{"compound": "otherwise H-covered Si(110)", "system": "those unreacted Si-H bonds that were held in place (7 per cell) around the step PH3(g) → PH2* + H* (at two bonded surface atoms (bare Ge and bare Ge)), 1.3 nm² cell", "method": "finite-field PBEsol", "remark": "not checked against measurements; the product may have lower forms; each bond is taken as a local mode", "summed infrared intensity of their stretches (after the step, field normal to the surface) [km/mol]": 41}
{"compound": "hydroxylated α-cristobalite SiO₂(101) (single silanols, 4.9 OH/nm²)", "system": "those unreacted O-H bonds that were held in place (5 per cell) around the step O-H* + Hf(MeCp)2Me(OMe) → O-Hf(MeCp)2Me* + MeOH, cell area 1.6 nm²", "method": "finite-field PBEsol", "remark": "not checked against measurements; each bond is taken as a local mode", "summed infrared intensity of their stretches (before the step, field normal to the surface) [km/mol]": 35}
{"compound": "hydroxylated α-Al₂O₃(0001) slab bearing 15.3 bridging OH per square nanometer of surface", "system": "those unreacted O-H bonds that were held in place (16 per cell) around the step O-H* + O-Hf(OH)3* → (O)2Hf(OH)2* + H2O (earlier: HfCl4 binds at O-H and loses Cl as HCl, then H2O replaces the grafted group's Cl with OH, releasing HCl (three times)), cell area 1.4 nm²", "method": "finite-field PBEsol", "remark": "not checked against measurements; each bond is taken as a local mode", "summed infrared intensity of their stretches (before the step, field normal to the surface) [km/mol]": 106}